First-principles data

acetylacetone (Hacac) adsorbed on the Ru(10-15) surface, Hacac: acetylacetone (enol); rev-vdW-DF2; shortest bond from adsorbate O to surface Ru 2.05 Å; shortest bond from adsorbate C to surface Ru 2.14 Å; longest C-C bond length within the adsorbate 1.51 Å; longest C-O bond length within the adsorbate 1.45 Å